1. 4H-SiC (space group P63mc), interstitial F, 4H polytype, charge +1, no free-carrier scattering, 1e20 defects/cm³, averaged over directions: HSE06 (partly with r2SCAN force constants) + T-matrix and Boltzmann transport (remark: the same calculation in r2SCAN missed its lab check on dopants that give free carriers; the defect's scattering is probably a little low; rough, as an atom is too loosely held to be harmonic) lattice thermal conductivity at 300 K (with only the defect's force-constant change, as if it had no mass) 267 W/(m K)
2. rhombohedral ZnInGaO4 (space group #160), antimony replacing zinc, ordered model, q = +3, n_def = 1×10²⁰ cm⁻³, without phonon-carrier scattering: r2SCAN + T-matrix and Boltzmann transport (remark: this method missed its lab check on dopants that give free carriers; the defect's scattering is probably a little low; the real, disordered material conducts heat much less well) lattice thermal conductivity at 300 K (along c) 13.6 W/(m K)
3. bixbyite In2O3 (space group #206), arsenic replacing oxygen, net charge +3, off-centre As in the optimised geometry, akin to an interstitial with an adjacent vacancy, scattering by mobile carriers omitted: HSE06 (partly with r2SCAN force constants) + T-matrix and Boltzmann transport (remark: the same calculation in r2SCAN missed its lab check on dopants that give free carriers; the defect's scattering is probably a little low) lattice thermal conductivity at 300 K (1e17 defects/cm³) 12.7 W/(m K), lattice thermal conductivity at 300 K (1e18 defects/cm³) 12.6 W/(m K), lattice thermal conductivity at 300 K (1e19 defects/cm³) 11.2 W/(m K), lattice thermal conductivity at 300 K (1e20 defects/cm³) 7.19 W/(m K)
4. beta-Ga2O3 (space group C2/m), Fe on Ga's site, octahedral Ga site, charge +1, 2 unpaired electrons, no free-carrier scattering, averaged over directions: r2SCAN + T-matrix and Boltzmann transport (remark: this method missed its lab check on dopants that give free carriers; the defect's scattering is probably a little low; leaves out scattering by the defect's spin or reorientation; the change in the bonds probably reaches beyond the atoms calculated) lattice thermal conductivity at 300 K (1e17 defects/cm³) 18.7 W/(m K), lattice thermal conductivity at 300 K (1e18 defects/cm³) 18.7 W/(m K), lattice thermal conductivity at 300 K (1e19 defects/cm³) 18.6 W/(m K), lattice thermal conductivity at 300 K (1e20 defects/cm³) 17.7 W/(m K), lattice thermal conductivity at 300 K (1e21 defects/cm³) 13.4 W/(m K)
5. ZnO, cobalt replacing zinc, orientation-averaged, defect charge +1, spin moment 4 μB, concentration 1·10²⁰ cm⁻³, neglecting scattering by free electrons and holes: r2SCAN + T-matrix and Boltzmann transport (remark: this method missed its lab check on dopants that give free carriers; leaves out scattering by the defect's spin or reorientation; the change in the bonds probably reaches beyond the atoms calculated) lattice thermal conductivity at 300 K (with only the defect's mass change) 47.9 W/(m K)